{"compound": "clean Ge(001)-(2×1) apart from the reaction site", "system": "reaction SbH* → Sb* + H* (decomposition of an adsorbed fragment; the group's H moves to a surface Ge atom that is three or more bonds from its site) bridging neighbouring atoms of two dimers in one row (Ge and Ge), 2.56 nm² cell", "method": "r²SCAN+rVV10", "length of the new H-Ge bond in the product [Å]": 1.55}